{"compound": "antimonselite (Sb2Se3)", "system": "Bi-for-Se substitution, 4c Wyckoff site, 3-fold coordinated by antimony at 2.87 Å on average, optimal growth conditions for incorporation, bismuth and selenium chemical potentials of -0.37 and -0.48 eV relative to the pure elements", "method": "r2SCAN+rVV10 with HSE06 band edges", "remark": "a lower state may be missing; not checked against measurements", "defect formation energy ΔHD,q (q = +1, EF = EV) [eV]": 0.40, "defect formation energy ΔHD,q (q = 0, EF = EV) [eV]": 1.31, "formation energy for EF in the middle of the band gap [eV]": 1.10}
{"compound": "amorphous In-Ga oxide (In:Ga = 1:1)", "system": "O atom (bonded to 2 In and 2 Ga at 1.94 to 2.21 Å) (the higher in coupling of 2 such), defect-free, quenched sample 8", "method": "r2SCAN", "remark": "such values missed their lab check; a learned potential made the glass", "¹⁷O quadrupolar coupling constant C_Q [MHz]": 2.83, "asymmetry ηQ of the quadrupole coupling tensor": 0.37}
{"compound": "Ni(tmeda)(C2H5)Cl adsorbed on Ni(111)", "system": "tmeda: tetramethylethylenediamine", "method": "rev-vdW-DF2", "remark": "some starts fell apart, so it may be short-lived", "minimum Ni-Ni bond length between adsorbate and surface [Å]": 2.35, "smallest bond length between C of the adsorbate and Ni of the surface [Å]": 2.16, "smallest bond length between N of the adsorbate and Ni of the surface [Å]": 2.22, "smallest bond length between Cl of the adsorbate and Ni of the surface [Å]": 2.28, "nickel–carbon bond length in the adsorbate [Å]": 1.97, "carbon–hydrogen bond length in the adsorbate [Å]": 1.15}
{"compound": "initially bare Nb(110), after adsorbing 6.5 N per nm²", "system": "0.92 nm² cell", "method": "RPBE//r2SCAN+rVV10", "remark": "a rebuilt layer, which a real surface needn't reach; r2SCAN+rVV10 missed its lab check on level shifts", "work function [eV]": 3.94, "Δφ vs. the unmodified surface [eV]": -0.44}
{"compound": "zircon-type HfSiO4", "system": "Ti-for-Hf substitution next to a P-for-Si substitution, charge +1, atom: O with 1 P at 1.53 Å, 1 Hf at 2.18 Å and 1 Ti at 2.43 Å, 1.5 Å from the defect", "method": "r2SCAN", "QTAIM atomic charge of O in the ground state [e]": -1.47, "change in O Bader charge relative to the perfect crystal [e]": 0.01}
{"compound": "amorphous oxide with a metal composition of In:Ga:Zn = 2:3:1", "system": "O atom (bonded to 3 Ga at 1.84 to 2.32 Å), defect-free quenched configuration #4", "method": "r2SCAN", "remark": "such values missed their lab check; a learned potential made the glass", "¹⁷O quadrupolar coupling constant C_Q [MHz]": 4.95, "asymmetry ηQ of the quadrupole coupling tensor": 0.36}
{"compound": "substitutional Bi at the Σ7 (321)[-111] symmetric tilt grain boundary in fcc Au", "system": "Bi boundary coverage Γ = 1/(0.32 nm²), extension normal to the boundary at 0 K with the in-plane lattice clamped, bicrystal with 44 sites, least width 5.1 Å and 12 Å between adjacent boundaries, its length with clean boundaries defining zero strain", "method": "r2SCAN", "remark": "a rearranged structure's, as its atoms slid first", "most-stretched Au–Au bond length at peak stress [Å]": 4.13, "largest pore radius at the highest stress, measured to nuclear positions [Å]": 2.3, "maximum relative lateral slip of neighbor atoms at the stress maximum [Å]": 0.4}
{"compound": "one added water molecule (whole or as two hydroxyls) in amorphous In-Ga oxide (In:Ga = 1:5)", "system": "at a site beside a void where it rests at charge 0 as two hydroxyls, with O bonded to Ga at 1.92 Å, In at 2.15 Å, and O bonded to Ga at 1.95 Å, In at 2.18 Å", "method": "DD-PBE0", "remark": "a learned potential made the glass; not checked against measurements, and a related check on crystals missed; one site in one model; includes a lasting rearrangement of the glass", "energy change on splitting the molecule into two hydroxyl groups [eV]": -0.23}
{"compound": "ruthenium (0001) bearing a complete H adlayer in the fcc positions", "system": "C atom (in CH4, which has no bond to the surface; bonded to 4 H) of reacted AlMe2(OiPr) (split into C4H10AlO (on Ru) and CH4 (with H from the slab, with no bond to the surface)), adsorbate coverage of 0.99 per nm²", "method": "r2SCAN ΔSCF on r2SCAN+rVV10 geometries", "remark": "not checked against measurements; other products may be lower; the hole is probably overscreened in this small cell", "C 1s CLS (reference: C bonded to 3 H and Al in gas-phase Al(CH3)2(OiPr), work function φ of the adsorbate-free surface added) [eV]": -0.01}
{"compound": "F on O's site in amorphous In-Ga-Zn oxide (In:Ga:Zn = 10:1:1)", "system": "at an O site originally bonded to Ga at 1.87 Å, In at 2.19 Å, In at 2.31 Å", "method": "r2SCAN", "remark": "a learned potential made the glass; not checked against measurements; one site in one model", "Fermi level, counted upwards from the conduction band minimum, at which the ion takes two electrons and parts into a neutral O vacancy and a distant ion (charge +1) [eV]": 1.31}
{"compound": "amorphous In-Zn oxide (In:Zn = 1:2)", "system": "Zn atom (neighbours O at 1.97, 1.98 and 1.99 Å; H at 1.63 Å; nearest metal Zn at 2.85 Å; 1.63 Å from the defect) at an O vacancy holding one H (charge -1; as H on metal; the missing O was bonded to 5 Zn; nearest metals Zn at 1.8 Å, Zn at 1.9 Å, Zn at 2.1 Å, Zn at 2.2 Å and Zn at 2.3 Å)", "method": "LAK on r2SCAN geometries", "remark": "such values missed their lab check; a learned potential made the glass; it may ionize in a larger cell; metals trap two of the electrons, and in HSE06 such forms are almost never as stable as charge +1; the sign means little, as η is near 1", "⁶⁷Zn C_Q [MHz]": 15.6, "asymmetry ηQ of the quadrupole coupling tensor": 0.95}
{"compound": "the 180° domain wall on (010) in polar orthorhombic (Pca21) Hf0.875Zr0.125O2", "system": "with the tetragonal pattern reversed and the polar layers in register, which is locally Pbca, one random arrangement of 168 sites", "method": "LDA on r2SCAN+rVV10 geometries", "remark": "not checked against measurements", "σDW [mJ/m²]": -39, "mean energy barrier for flat domain-wall motion by one step, with O remaining inside its cation tetrahedron [mJ/m²]": 605}